First-principles data

| Formula | Symmetry | Case | Theory | Result |
|---|---|---|---|---|
| CaMo0.25Mn0.75O3 | Pnma | random solid solution | r2SCAN+U | mean sizes of spin moments in atomic spheres (Mn) 2.93 μB |
| triclinic Mn4Al11(010) | - | top layer a half-occupied layer of Al, then Al and Mn | r2SCAN | work function 4.26 eV |